Calculated properties

Compound; Case; Theory; Remark; Energy of mixing from WMoTe4 and WMoSe4 as such sheets [meV/atom]
W2Mo2Te5Se3; free-standing 2D crystal; GGA-PBE; doubtful: it includes the strain energy of another functional's geometry; 12.05